According to HSE06 on r2SCAN geometries, an O atom (bonded to 2 In and 2 Ga; 2.62 Å from the defect) at interstitial H (charge -1; as a hydroxyl; nearest metals Ga at 2.4 Å, In at 2.6 Å, In at 2.6 Å, Zn at 3.0 Å and Ga at 3.2 Å) in a-InGaZnO4 (cooling rate 270 K/ps) (remark: such values missed their lab check; a learned potential made the glass; it may ionize in a larger cell; metals trap two of the electrons, and in HSE06 such forms are almost never as stable as charge +1; includes a lasting rearrangement of the glass) has a NQCC C_Q for ¹⁷O of -2.81 MHz.